LuYNi2In(010) [Amm2], film thickness 7.7 Å by MACE-MPA-0 (machine-learned potential) → surface energy σ 1.20 J m-2
BAlP2 [R3m], (11-20) surface, 5.3 Å film by PBE (remark: doubtful: it includes the strain energy of another functional's geometry) → surface energy σ 0.72 J m-2
RhPd(110) [P4/mmm], film thickness 5.8 Å by SevenNet-0 (machine-learned potential) → surface energy σ 1.48 J m-2
NaAuTe(11-20) [P6_3/mmc], film thickness 7.1 Å by PET-OMat-S (machine-learned potential) → surface energy σ 0.15 J m-2
ordered CuIn0.5Al0.5O2(11-20) [R-3m], film thickness 6.1 Å by PBEsol → surface energy σ 0.86 J m-2
TaTe4 [P4/mcc], (110) surface, 18.8 Å film by PET-MAD-S 1.6 (machine-learned potential) → surface energy σ 0.09 J m-2
η-AuSn4(001) [Ccce], film thickness 13.0 Å by SevenNet-l3i5 (machine-learned potential) → surface energy σ 0.28 J m-2
SnSi3CGe3(010) [Cm], film thickness 5.8 Å by PBEsol → surface energy σ 1.09 J m-2